DFT results

| Formula | Symmetry | Case | Functional | Result |
|---|---|---|---|---|
| Zr2Ti3N5 | R-3m | O substituting for N (O_{N}) (next to 6 Ti), 20% O doping | r2SCAN | lattice parameter a 3.112 Å; unit-cell edge length c 37.97 Å; average distance from the dopant site to its 6 nearest neighbors 2.233 Å; relative change in volume per atom 0.914 % |
| NiZnInBi | P3m1 | - | PBEsol | lattice parameter a 4.276 Å; unit-cell edge length c 5.015 Å; calculated density 9.365 g/cm^3; average nearest-neighbor distance 2.562 Å; minimum interatomic distance 2.436 Å |